Simulation summary

Cd2PCl, ultrathin sheet, parallel-stacked bilayer with Cd in the hollow position / PBE+D3(BJ) / interlayer binding energy Eb of the two sheets: 0.188 J m⁻²
Zn2PBr, ultrathin sheet, bilayer, one layer rotated by 180°, Br directly above P / PBE+D3(BJ) / interlayer binding energy Eb of the two sheets: 0.204 J m⁻²
MoSTe, ultrathin sheet, parallel bilayer, Te-on-S stacking / LDA / interlayer binding energy Eb of the two sheets: 0.176 J m⁻²
InGaS2, ultrathin sheet, double layer, 180° relative rotation, S facing a hollow of the other layer / LDA / interlayer binding energy Eb of the two sheets: 0.144 J m⁻²
GaSe, ultrathin sheet, parallel-stacked bilayer, Se on top of Se / LDA / interlayer binding energy Eb of the two sheets: 0.066 J m⁻²
GeC, ultrathin sheet, parallel bilayer, C-on-Ge stacking / rev-vdW-DF2 / interlayer binding energy Eb of the two sheets: 0.314 J m⁻²
InTe, ultrathin sheet, parallel-stacked bilayer, Te on top of Te / PBE+D3(BJ) / interlayer binding energy Eb of the two sheets: 0.176 J m⁻²
InS, ultrathin sheet, double layer, 180° relative rotation, S facing a hollow of the other layer / PBE+D3(BJ) / interlayer binding energy Eb of the two sheets: 0.290 J m⁻²
WS2, ultrathin sheet, bilayer, one layer rotated by 180°, S directly above S / LDA / interlayer binding energy Eb of the two sheets: 0.083 J m⁻²
InSe, ultrathin sheet, bilayer, one layer rotated by 180°, Se directly above Se / MACE-MPA-0+D3(BJ) (machine-learned potential) / interlayer binding energy Eb of the two sheets: 0.163 J m⁻²
Pt3Se4Te2, ultrathin sheet, parallel bilayer, Se-on-Te stacking / PBE+D3(BJ) / interlayer binding energy Eb of the two sheets: 0.813 J m⁻²
Al2TeSe, ultrathin sheet, parallel bilayer, Se-on-Te stacking / PET-OMat-S+D3(BJ) (machine-learned potential) / interlayer binding energy Eb of the two sheets: 0.180 J m⁻²